Computed values

Q: What does ωB97M-V/SMD//B3LYP-D4 with 12 explicit outer waters and a learned potential's vibrations give for the aqueous conversion of [Pb(OH)(H2O)4]⁺ (square pyramidal, singlet) to [Pb(OH)(H2O)3]⁺ (seesaw, singlet) (any H2O consumed or released counted as liquid water) (remark: not checked against measurements; unsure by about 10 kJ/mol)?
A: The Gibbs energy change under standard-state conditions at 25 °C is 4.0 kJ mol⁻¹.

Task: estimate the DFT (r2SCAN) result for an O atom (bonded to 1 In, 1 Ga and 2 Zn; 2.79 Å from the defect) at an O vacancy (charge +2; the missing O was bonded to 1 In and 3 Zn; nearest metals Zn at 2.2 Å, In at 2.3 Å, Zn at 2.5 Å, Zn at 2.5 Å and Zn at 3.4 Å) in amorphous indium gallium zinc oxide with an atomic ratio of In:Ga:Zn = 3:1:2 (remark: not checked against measurements; a learned potential made the glass; without the cell's charged background, about 0.2 eV higher per unit of positive charge; with the core hole its sign may differ).
Answer: O 1s BE shift (initial state only) vs. mean O BE of the defect-free film 0.31 eV and initial-state ΔBE(O 1s) vs. the same atom without the defect 0.47 eV